DFT results

With DD-r²SCANH with spin-orbit coupling, we obtain for ordered CaTe<sub>0.75</sub>S<sub>0.25</sub> in P4/mmm, #123 a DD-r²SCANH direct–fundamental gap difference E<sub>g</sub>,dir − E<sub>g</sub> of 0.00 eV.

With r2SCAN, we obtain for LiBa<sub>2</sub>Sn<sub>6</sub> in P-3m1, #164 a modulus of rigidity of 18 GPa and an E of 46 GPa.

With r2SCAN, we obtain for Na<sub>2</sub>Ga<sub>2</sub>Ge in Cmcm, #63 a net spin moment of 0.0 μB per atom.

Calculations on BaIn<sub>2</sub>Ge<sub>2</sub> in P-3m1, #164 with r²SCAN, for the best-conducting or the mean polarisation (remark: above a zero of ε1 at 0.50 eV that is too damped to count) yield a lowest plasmon energy ħω_p (highest-conductivity or averaged polarization) of 11.86 eV.

Calculations on rock salt YN in Fm-3m, #225 with r²SCANh yield a net spin moment of 0.0 μB per atom.

With r²SCAN+rVV10, we obtain for the (01-18) surface of ordered MgSe<sub>0.5</sub>S<sub>0.5</sub> in R3m, #160 an E<sub>surf</sub> of 0.7 J/m^2.

Calculations on CuGa2AsTe2 in I-4m2 with r2SCAN yield a computed minimum direct band gap of 0.35 eV.

With r²SCAN+rVV10, we obtain for monoclinic GaTe in C2/m, #12 a lattice thermal conductivity along the most conductive direction at 300 K (BTE, r2SCAN) of 10.20 W m-1 K-1.

With r2SCAN, we obtain for HfCuSi in Pnma, #62 a ΔH<sub>f</sub> of -0.6 eV/atom.

Calculations on 8H-SiC in P63mc with a calculation of effective masses (r²SCAN on HSE06's structure, without spin-orbit coupling) yield an energy of the lowest opposite-spin conduction state above the conduction band minimum of 0.00 eV, an energy of the next band above the CBM at the same k-point, relative to the CBM of 0.21 eV, a minimum energy spacing between the highest and second-highest valence bands near the band edge of 0.00 eV, a hole effective mass in the lightest direction of 1.20 mₑ, a hole effective mass in the heaviest direction of 1.23 mₑ and an absolute VBM offset between spin channels of 0.00 eV. When SiC (phase not stated) is measured, the hole mass is 1 m_e.

Calculations on Sr<sub>2</sub>Ti<sub>3</sub>O<sub>8</sub> in C2/m, #12 with strained cells' levels (r²SCAN, without spin-orbit coupling) yield a deformation potential E<sub>def</sub> of the valence band of 2.1 eV.

Calculations on MgBeSi2P4 in I-4 with AMSET without the carriers' screening of phonons (r²SCAN's bands fitted to HSE06's, with spin-orbit coupling) yield a p-type carrier mobility at 900 K computed with AMSET of 20 cm² V⁻¹ s⁻¹, a peak thermoelectric power factor (PF) for holes calculated with AMSET at 900 K of 41.7 μW/(cm K²), a p-type Seebeck coefficient S (10¹⁹ cm⁻³, 900 K, AMSET) of 547 μV/K, a peak p-type ZT at 900 K with an assumed lattice thermal conductivity of 1.83, a μ<sub>h</sub> (AMSET, 900 K, second-best axis) of 20 cm² V⁻¹ s⁻¹ and an intrinsic hole–polar-phonon scattering rate at 900 K of 85.9 per ps.